amorphous InGaZnO4 of low density (5.24 g/cm³), O atom (neighbours Ga at 1.87 Å (which has 4 O), In at 2.02 Å (4 O), Zn at 2.17 Å (4 O); 1.84 Å from the defect) at an O vacancy (charge +2; the missing O was bonded to 1 In, 2 Ga and 1 Zn; nearest metals Ga at 1.9 Å, Ga at 2.0 Å, Zn at 2.1 Å, In at 2.5 Å and Zn at 3.7 Å), 1 eV broadening, energy scale calibrated to ZnO's measured peak by LAK with a full core hole on r²SCAN geometries (remark: not checked against measurements; a learned potential made the glass; includes a lasting rearrangement of the glass) => maximum cross-section σ_max of the 1st of 3 O K-edge absorption peaks 0.88 Mb, X-ray absorption cross-section σ at the 2nd of 3 O K-edge peaks 0.68 Mb, O K-edge XAS peak height (absolute cross section, 3rd of 3 peaks) 0.67 Mb